HISS predicts that LaCoGe [P4/nmm] (spins alternating (110) planes) has a calculated electronic band gap of 0.00 eV.